compound	symmetry	case	method	minimum Rh–O interatomic distance in charge state -1 [Å]	Rh dopant offset from the lattice site at q = -1 [Å]	minimum Rh–O interatomic distance in charge state -2 [Å]	Rh dopant offset from the lattice site at q = -2 [Å]	minimum Rh–O interatomic distance in charge state -3 [Å]	Rh dopant offset from the lattice site at q = -3 [Å]
ferroelectric LiNbO3	R3c	Rh on Nb's site	DD-RSH-CAM	1.90	0.13	2.01	0.18	2.06	0.17